## NiSi in contact with InAlP2(001)
r2SCAN with HSE06 band edges results
remark: this method failed a lab check: a barrier's change between two contacts on one III–V crystal; this method failed a lab check: a barrier's change between two nitrides or other such compounds on Si or Ge
electron injection barrier: 1.02 eV
hole injection barrier: 1.21 eV

## amorphous Zr0.9La0.1O1.42N0.35 deposited on 1L-WS2
r2SCAN with hybrid band edges results
remark: a learned potential made the glass; this method failed its lab check
conduction band discontinuity (Zr0.9La0.1O1.42N0.35 minus WS2): 1.649 eV
valence band discontinuity (barrier for holes from WS2 into Zr0.9La0.1O1.42N0.35): 0.398 eV

## TmOI(001) (P4/nmm) contacted by RhSi(110) (P2_13)
r2SCAN+rVV10 with HSE06 band edges results
remark: this method failed a lab check: a barrier's change between two metals on one substrate; 4f levels left out
electron injection barrier: 2.21 eV
hole injection barrier: 1.80 eV

## CaZn2As2(10-11) (P-3m1) contacted by TiAl(110) (P4/mmm)
r2SCAN+rVV10 with HSE06 band edges results
remark: this method failed a lab check: a barrier's change between two metals on one substrate
electron injection barrier: 0.58 eV
hole injection barrier: 0.63 eV

## HfGe on BP(110)
r2SCAN with HSE06 band edges results
remark: this method failed its lab check
electron injection barrier: 1.30 eV
hole injection barrier: 0.64 eV

## CaAg in contact with SiGe(001)
r2SCAN with HSE06 band edges results
remark: this method failed its lab check
electron injection barrier: 0.35 eV
hole injection barrier: 0.68 eV

## IrSn in contact with GaN(000-1)
r2SCAN with HSE06 band edges results
remark: this method failed its lab check
electron injection barrier: 1.35 eV
hole injection barrier: 1.81 eV

## Hf3Si2 in contact with Ge(111)
r2SCAN with HSE06 band edges results
electron injection barrier: 0.67 eV
hole injection barrier: -0.02 eV

## V2Ga5 on InGaP2(001)
r2SCAN with HSE06 band edges results
remark: this method failed its lab check
electron injection barrier: 0.80 eV
hole injection barrier: 0.94 eV

## RuB2 in contact with β-Ga2O3(100)
r2SCAN with HSE06 band edges results
remark: this method failed its lab check
electron injection barrier: 0.23 eV
hole injection barrier: 3.96 eV

## ScAg in contact with AlGaN2(0001)
r2SCAN with HSE06 band edges results
remark: this method failed its lab check
electron injection barrier: 0.86 eV
hole injection barrier: 3.33 eV

## BaSiF6(11-20) (R-3m) contacted by Ti2GaN(10-10) (P6_3/mmc)
r2SCAN+rVV10 with HSE06 band edges results
remark: this method failed a lab check: a barrier's change between two metals on one substrate
electron injection barrier: 3.02 eV
hole injection barrier: 7.30 eV